First-principles data

Formula; Method; Remark; Activation energy for migration of interstitial H along [1-10] [eV]; Activation energy for migration of interstitial H along [11-1] [eV]
H diffusion along the Σ3 (112)[1-10] symmetric tilt grain boundary in fcc Ir; r2SCAN meta-GGA; this method missed its lab check; 0.16; 0.78